DFT results

Calculations on LuTe3 in Cmcm (r2SCAN structure, axes a < c < b) with PBEsol (remark: without dispersion, so weakly bound layers or chains may lie too far apart) yield a vF (Fermi-surface average) of 14.2 ×10⁵ m/s.
Calculations on Nb5Ga13 in Cmmm (r2SCAN-relaxed structure, c < a < b) with r²SCAN yield a vF (Fermi-surface average) of 4.60 ×10⁵ m/s.